First-principles data

Calculations on a neutral Sn vacancy in Ti5Ga2Sn (Fmmm) (32-atom cell) with LDA yield a near-Fermi-level density of states (DOS, window half-width ≈ 0.4 eV) of 1.124 states/eV per atom.
Calculations on a (110) film of TiCo2Si (thickness ≈ 8 Å) with r2SCAN (remark: doubtful) yield an E_vac − EF of 4.34 eV.